{"compound": "Mg4Ta2Pd3Pt3", "space_group": "P4/mmm", "system": "superlattice with 1/1 periodicity", "method": "HSE06 hybrid DFT", "DOS near E_F (about ±0.4 eV) [states/eV per atom]": 0.346}
{"compound": "ReMoS2SeTe", "space_group": "P3m1", "system": "superlattice with 1/1 periodicity", "method": "rev-vdW-DF2", "DOS near E_F (about ±0.4 eV) [states/eV per atom]": 0.346}
{"compound": "Cd5Y", "space_group": "Cmmm", "method": "r2SCAN meta-GGA", "DOS near E_F (about ±0.4 eV) [states/eV per atom]": 0.424}
{"compound": "Fe2CoPt", "space_group": "P-6m2", "method": "optB88-vdW", "DOS near E_F (about ±0.4 eV) [states/eV per atom]": 1.145, "spin polarization near E_F [%]": -56.50, "max. atomic spin moment m_s [μ_B]": 2.715}